Simulation summary

Q: What does GGA-PBEsol give for ordered LuTe₀.₅S₀.₅ in No. 166?
A: The elastic constant C13 is 64.42 GPa, the elastic constant C33 is 143.0 GPa, the elastic constant C44 is 66.15 GPa, the Drude ħω_p (rms average over x, y and z) is 2.554 eV, the ωp (basal plane) is 2.985 eV and the orientation-averaged ρλ product is 37.50 10⁻¹⁶ Ω m².

Task: estimate the GGA-PBEsol result for ordered Eu₅Mg₀.₅Cd₀.₅ in No. 139.
Answer: elastic constant C13 15.79 GPa, elastic constant C33 25.69 GPa, elastic constant C44 22.81 GPa, maximum spin magnetic moment on a single atom 7.373 μB, Poisson's ratio νH in the Hill approximation 0.208 and polycrystalline longitudinal elastic wave velocity vl 2.416 km/s

Q: What does GGA-PBEsol give for ZrZnGa₂ in No. 123?
A: The elastic constant C13 is 67.53 GPa, the elastic constant C33 is 219.9 GPa, the elastic constant C44 is 70.61 GPa, the Poisson's ratio νH in the Hill approximation is 0.239, the polycrystalline longitudinal elastic wave velocity vl is 5.257 km/s and the transverse wave speed cT in a polycrystalline solid is 3.080 km/s.

Task: estimate the HSE03 result for MgMnCo₂ in No. 123 (remark: doubtful: it relaxed to a cell whose proportions differ from the given one's by over 8%).
Answer: elastic constant C13 42.84 GPa, elastic constant C33 116.2 GPa, elastic constant C44 62.73 GPa, maximum spin magnetic moment on a single atom 4.117 μB, Poisson's ratio νH in the Hill approximation 0.211 and polycrystalline longitudinal elastic wave velocity vl 4.955 km/s

Task: estimate the GGA-PBEsol result for Ca4AsS2Cl in I4/mmm.
Answer: elastic constant C13 19.00 GPa, elastic constant C33 99.20 GPa, elastic constant C44 27.09 GPa, Poisson's ratio νH in the Hill approximation 0.223, polycrystalline longitudinal elastic wave velocity vl 5.751 km/s and transverse wave speed cT in a polycrystalline solid 3.434 km/s

Task: estimate the GGA-PBEsol result for WCuAl₂ in No. 123.
Answer: elastic constant C13 141.9 GPa, elastic constant C33 236.7 GPa, elastic constant C44 110.3 GPa, Poisson's ratio νH in the Hill approximation 0.309, polycrystalline longitudinal elastic wave velocity vl 5.467 km/s and transverse wave speed cT in a polycrystalline solid 2.872 km/s

Task: estimate the GGA-PBEsol result for Zr₂TiFe₃ in No. 166.
Answer: elastic constant C13 112.5 GPa, elastic constant C33 214.1 GPa, elastic constant C44 39.43 GPa, maximum spin magnetic moment on a single atom 1.343 μB, Poisson's ratio νH in the Hill approximation 0.340 and polycrystalline longitudinal elastic wave velocity vl 5.597 km/s

Q: What does GGA-PBEsol give for La₂PtAg in No. 123?
A: The elastic constant C13 is 65.43 GPa, the elastic constant C33 is 83.28 GPa, the elastic constant C44 is 13.24 GPa, the Drude ħω_p (rms average over x, y and z) is 5.292 eV, the ωp (basal plane) is 5.497 eV and the free-carrier plasma energy in the c direction is 4.855 eV.

Task: estimate the GGA-PBEsol result for SrGeN₂ in No. 122.
Answer: elastic constant C13 83.58 GPa, elastic constant C33 114.0 GPa, elastic constant C44 73.88 GPa, Poisson's ratio νH in the Hill approximation 0.285, polycrystalline longitudinal elastic wave velocity vl 5.942 km/s and transverse wave speed cT in a polycrystalline solid 3.258 km/s

Q: What does HSE give for La₂YGe in No. 123?
A: The elastic constant C13 is 34.57 GPa, the elastic constant C33 is 79.28 GPa, the elastic constant C44 is 39.80 GPa, the Poisson's ratio νH in the Hill approximation is 0.239, the polycrystalline longitudinal elastic wave velocity vl is 3.668 km/s and the transverse wave speed cT in a polycrystalline solid is 2.150 km/s.

Q: What does rVV10 give for Hf4SSe7 in P3m1?
A: The elastic constant C13 is 11.28 GPa, the elastic constant C33 is 43.17 GPa, the elastic constant C44 is 10.99 GPa and the Poisson's ratio νH in the Hill approximation is 0.234.

Task: estimate the DFT-LDA result for BaCu2 in P6/mmm.
Answer: elastic constant C13 36.80 GPa, elastic constant C33 72.22 GPa, elastic constant C44 26.94 GPa, Poisson's ratio νH in the Hill approximation 0.300, polycrystalline longitudinal elastic wave velocity vl 3.630 km/s and transverse wave speed cT in a polycrystalline solid 1.941 km/s

Task: estimate the GGA-PBEsol result for CsHgF in No. 129.
Answer: elastic constant C13 10.32 GPa, elastic constant C33 23.46 GPa, elastic constant C44 4.81 GPa, Poisson's ratio νH in the Hill approximation 0.322, polycrystalline longitudinal elastic wave velocity vl 2.033 km/s and transverse wave speed cT in a polycrystalline solid 1.042 km/s

Q: What does GGA-PBEsol give for Ga₃Al₂P₃As₂ in No. 160?
A: The elastic constant C13 is 39.36 GPa, the elastic constant C33 is 158.8 GPa, the elastic constant C44 is 40.81 GPa, the Poisson's ratio νH in the Hill approximation is 0.255, the empirically predicted hardness HV is 6.996 GPa and the polycrystalline longitudinal elastic wave velocity vl is 5.964 km/s.

Task: estimate the GGA-PBEsol result for SrAgCuZn in No. 160.
Answer: elastic constant C13 24.77 GPa, elastic constant C33 68.90 GPa, elastic constant C44 15.27 GPa, Drude ħω_p (rms average over x, y and z) 6.050 eV, ωp (basal plane) 6.910 eV and orientation-averaged ρλ product 11.74 10⁻¹⁶ Ω m²

Task: estimate the GGA-PBEsol result for ordered Ta₀.₅Nb₀.₅Mo in No. 123.
Answer: elastic constant C13 155.8 GPa, elastic constant C33 416.9 GPa, elastic constant C44 72.41 GPa, Poisson's ratio νH in the Hill approximation 0.331, polycrystalline longitudinal elastic wave velocity vl 5.553 km/s and transverse wave speed cT in a polycrystalline solid 2.790 km/s

Task: estimate the HSE result for LaCo₂Si in No. 166.
Answer: elastic constant C13 76.02 GPa, elastic constant C33 158.8 GPa, elastic constant C44 16.74 GPa, Poisson's ratio νH in the Hill approximation 0.349, polycrystalline longitudinal elastic wave velocity vl 4.774 km/s and transverse wave speed cT in a polycrystalline solid 2.296 km/s

Task: estimate the GGA-PBEsol result for Pb₇S₂SeTe₄ in No. 160.
Answer: elastic constant C13 38.69 GPa, elastic constant C33 69.72 GPa, elastic constant C44 46.63 GPa, Poisson's ratio νH in the Hill approximation 0.260, polycrystalline longitudinal elastic wave velocity vl 3.262 km/s and transverse wave speed cT in a polycrystalline solid 1.858 km/s

Task: estimate the GGA-PBEsol result for Co₄Pt₅ in No. 139.
Answer: elastic constant C13 219.5 GPa, elastic constant C33 329.1 GPa, elastic constant C44 153.3 GPa, maximum spin magnetic moment on a single atom 1.889 μB, Poisson's ratio νH in the Hill approximation 0.316 and polycrystalline longitudinal elastic wave velocity vl 4.817 km/s

Task: estimate the GGA-PBEsol result for YAlSn in No. 187.
Answer: elastic constant C13 37.85 GPa, elastic constant C33 97.41 GPa, elastic constant C44 49.36 GPa, Poisson's ratio νH in the Hill approximation 0.272, polycrystalline longitudinal elastic wave velocity vl 4.648 km/s and transverse wave speed cT in a polycrystalline solid 2.603 km/s

Q: What does GGA-PBEsol give for WNbGe₂ in No. 187?
A: The elastic constant C13 is 187.5 GPa, the elastic constant C33 is 305.6 GPa, the elastic constant C44 is 152.7 GPa, the Drude ħω_p (rms average over x, y and z) is 4.884 eV, the ωp (basal plane) is 4.818 eV and the free-carrier plasma energy in the c direction is 5.012 eV.

Task: estimate the HSE result for Mg₂TiAl in No. 123.
Answer: elastic constant C13 41.33 GPa, elastic constant C33 135.9 GPa, elastic constant C44 68.02 GPa and Poisson's ratio νH in the Hill approximation 0.234

Q: What does GGA-PBEsol give for Ni₂CuPb in No. 139?
A: The elastic constant C13 is 143.8 GPa, the elastic constant C33 is 175.9 GPa, the elastic constant C44 is 60.65 GPa, the Poisson's ratio νH in the Hill approximation is 0.384, the polycrystalline longitudinal elastic wave velocity vl is 4.155 km/s and the transverse wave speed cT in a polycrystalline solid is 1.806 km/s.

Q: What does HSE give for LaPd₂Sn in No. 166?
A: The elastic constant C13 is 56.27 GPa, the elastic constant C33 is 84.50 GPa, the elastic constant C44 is 28.57 GPa, the Poisson's ratio νH in the Hill approximation is 0.324, the polycrystalline longitudinal elastic wave velocity vl is 3.743 km/s and the transverse wave speed cT in a polycrystalline solid is 1.909 km/s.

Task: estimate the GGA-PBEsol result for Li₂AlGaSe₄ in No. 82.
Answer: elastic constant C13 34.57 GPa, elastic constant C33 52.30 GPa, elastic constant C44 26.46 GPa, Poisson's ratio νH in the Hill approximation 0.310, polycrystalline longitudinal elastic wave velocity vl 3.999 km/s and transverse wave speed cT in a polycrystalline solid 2.100 km/s

Task: estimate the GGA-PBEsol result for MgCdHg₂S₄ in No. 156.
Answer: elastic constant C13 43.64 GPa, elastic constant C33 90.14 GPa, elastic constant C44 14.21 GPa, Poisson's ratio νH in the Hill approximation 0.374, polycrystalline longitudinal elastic wave velocity vl 3.795 km/s and transverse wave speed cT in a polycrystalline solid 1.704 km/s

Task: estimate the r²SCAN result for AgSbF6 in R-3 (remark: doubtful: it relaxed to a cell whose proportions differ from the given one's by over 8%).
Answer: elastic constant C13 11.37 GPa, elastic constant C33 18.43 GPa, elastic constant C44 11.34 GPa, Poisson's ratio νH in the Hill approximation 0.323, polycrystalline longitudinal elastic wave velocity vl 2.091 km/s and transverse wave speed cT in a polycrystalline solid 1.069 km/s

Q: What does GGA-PBEsol give for Al₇P₅As₂ in No. 160?
A: The elastic constant C13 is 44.23 GPa, the elastic constant C33 is 158.7 GPa, the elastic constant C44 is 38.54 GPa, the Poisson's ratio νH in the Hill approximation is 0.274, the empirically predicted hardness HV is 6.623 GPa and the polycrystalline longitudinal elastic wave velocity vl is 7.129 km/s.

Task: estimate the GGA-PBEsol result for MgBe₂Zn₂Te₅ in No. 160.
Answer: elastic constant C13 28.77 GPa, elastic constant C33 102.8 GPa, elastic constant C44 17.59 GPa, Poisson's ratio νH in the Hill approximation 0.299, polycrystalline longitudinal elastic wave velocity vl 3.976 km/s and transverse wave speed cT in a polycrystalline solid 2.127 km/s

Task: estimate the GGA-PBEsol result for MgPbHg₂S₄ in No. 121.
Answer: elastic constant C13 46.61 GPa, elastic constant C33 55.25 GPa, elastic constant C44 5.11 GPa, Poisson's ratio νH in the Hill approximation 0.441, polycrystalline longitudinal elastic wave velocity vl 3.193 km/s and transverse wave speed cT in a polycrystalline solid 1.041 km/s

Q: What does GGA-PBEsol give for WRh₂Cu in No. 139?
A: The elastic constant C13 is 242.8 GPa, the elastic constant C33 is 414.0 GPa, the elastic constant C44 is 149.5 GPa, the Poisson's ratio νH in the Hill approximation is 0.320, the polycrystalline longitudinal elastic wave velocity vl is 5.634 km/s and the transverse wave speed cT in a polycrystalline solid is 2.902 km/s.

Task: estimate the GGA-PBEsol result for HfPdGe₂ in No. 123.
Answer: elastic constant C13 115.2 GPa, elastic constant C33 195.1 GPa, elastic constant C44 35.89 GPa, Drude ħω_p (rms average over x, y and z) 6.170 eV, ωp (basal plane) 5.629 eV and free-carrier plasma energy in the c direction 7.131 eV